r²SCAN run on Al2CuW [Cmmm, no. 65] finished: absorption of a small sphere in water (400 to 700 nm) = 14 μm²/μm³, absorption of a small sphere in water (700 to 1350 nm) = 6.9 μm²/μm³
r²SCAN run on V4ZnC2As [P-6m2] finished: absorption of a small sphere in water (400 to 700 nm) = 16 μm²/μm³, absorption of a small sphere in water (700 to 1350 nm) = 4.2 μm²/μm³
r²SCAN run on GaPt2Y [P6_3/mmc, no. 194] finished: absorption of a small sphere in water (400 to 700 nm) = 22 μm²/μm³, absorption of a small sphere in water (700 to 1350 nm) = 5.2 μm²/μm³
r²SCAN run on Hf2MoRu [P4/mmm, no. 123] finished: absorption of a small sphere in water (400 to 700 nm) = 13 μm²/μm³, absorption of a small sphere in water (700 to 1350 nm) = 6.6 μm²/μm³
r²SCAN run on Ga6Hf5 [Cmmm, no. 65] finished: absorption of a small sphere in water (400 to 700 nm) = 14 μm²/μm³, absorption of a small sphere in water (700 to 1350 nm) = 6.0 μm²/μm³
r²SCAN run on BaGa2Pd3 [P6/mmm, no. 191] finished: absorption of a small sphere in water (400 to 700 nm) = 22 μm²/μm³, absorption of a small sphere in water (700 to 1350 nm) = 5.0 μm²/μm³
r²SCAN run on CoGa2Ta [P4/mmm, no. 123] finished: absorption of a small sphere in water (400 to 700 nm) = 15 μm²/μm³, absorption of a small sphere in water (700 to 1350 nm) = 4.8 μm²/μm³
r²SCAN run on Pt3Te2 [C2/c, no. 15] finished: absorption of a small sphere in water (400 to 700 nm) = 15 μm²/μm³, absorption of a small sphere in water (700 to 1350 nm) = 4.6 μm²/μm³
r²SCAN run on TiMnNiGa [F-43m] finished: absorption of a small sphere in water (400 to 700 nm) = 14 μm²/μm³, absorption of a small sphere in water (700 to 1350 nm) = 5.1 μm²/μm³
r²SCAN run on Hf2Nb2Zn [I4/mmm, no. 139] finished: absorption of a small sphere in water (400 to 700 nm) = 13 μm²/μm³, absorption of a small sphere in water (700 to 1350 nm) = 5.1 μm²/μm³
r²SCAN run on Y2Cu3Ag [P4mm] finished: absorption of a small sphere in water (400 to 700 nm) = 17 μm²/μm³, absorption of a small sphere in water (700 to 1350 nm) = 7.4 μm²/μm³
r²SCAN run on Ge3Ir4La2Li [P-4m2, no. 115] finished: absorption of a small sphere in water (400 to 700 nm) = 13 μm²/μm³, absorption of a small sphere in water (700 to 1350 nm) = 5.2 μm²/μm³